compound  space group  case  theory  remark  substitution energy [eV]
titanium cobalt silicide (TiCoSi)  P31m, No. 157  rhodium atom occupying a silicon lattice site (next to 6 Co and 3 Ti), 1 in 9  r2SCAN  -  1.96
Ti<sub>2</sub>AlC MAX phase  -  tin atom occupying a titanium lattice site, 1 in 16  PET-OMat-S (machine-learned potential)  -  3.72
ordered In<sub>0.5</sub>Ga<sub>0.5</sub>N  Pm, No. 6  zinc atom occupying a gallium lattice site (site 2 of 3), 1 in 6  r2SCAN  -  2.33
LiTl<sub>2</sub>SbCl<sub>6</sub>  C2/m, No. 12  titanium atom occupying an antimony lattice site, 1 in 4  r2SCAN  -  -3.85
intermetallic Ru<sub>6</sub>NiAl<sub>7</sub>  R-3, No. 148  mercury atom occupying an aluminum lattice site (next to 2 Ni and 6 Ru), 1 in 14  PET-MAD-S 1.6 (machine-learned potential)  -  3.50
hafnium zirconium platinum selenide (HfZrPtSe<sub>6</sub>)  P3m1, No. 156  phosphorus atom occupying a selenium lattice site (site 6 of 6), 1 in 24  rVV10  -  0.69
epsilon-TaN  P-62m, No. 189  iridium atom occupying a tantalum lattice site (6-fold site), 1 in 18  r2SCAN  -  5.02
Y<sub>2</sub>C<sub>3</sub>N<sub>6</sub>  P-1, No. 2  palladium atom occupying an yttrium lattice site, 1 in 6  vdW-DF2  doubtful: it includes the strain energy of another functional's geometry  8.98